Simulation summary

Q: What does HISS give for an O vacancy in amorphous InGaZnO4 (cooled at 3 K/ps) (mean over sites) (remark: a learned potential made the glass; leaves out levels buried in the valence band, so may be too shallow; some of its traps are shallow in r2SCAN, and may ionise in a larger cell)?
A: The occupied KS defect level relative to the CBM, charge state 0 is -2.02 eV.